Calculated properties

HSEsol gives L12 Fe3Ga a calculated band gap E_g of 0.00 eV.
DD-RSH-CAM predicts that InGaB2N4 in Amm2 (+3.6% uniaxial strain along [010]) has a calculated band gap E_g of 3.41 eV.